Simulation summary

DD-PBE0 on HSE06 geometries gives a Co atom occupying an Al lattice site in aluminum nitride (charge +1, spin 5/2, about C3v symmetry, nucleus: Al with 4 N at 1.89 Å, 4.99 Å from the atom with the most spin) a ²⁷Al nuclear quadrupole coupling constant (NQCC) of 0.83 MHz and a N↑ − N↓ in the atom's Voronoi cell of 0.000 electrons.
DD-PBE0 on HSE06 geometries predicts that a C atom occupying an O lattice site adjacent to a Ga atom occupying an Al lattice site in α-aluminum oxide (R-3c) (charge 0, spin 1, about C1 symmetry, nucleus: Al with 5 O at 1.83 to 2.06 Å and 1 C at 2.08 Å, 2.08 Å from the atom with the most spin) has a ²⁷Al nuclear quadrupole coupling constant (NQCC) of -4.34 MHz and a N↑ − N↓ in the atom's Voronoi cell of 0.059 electrons.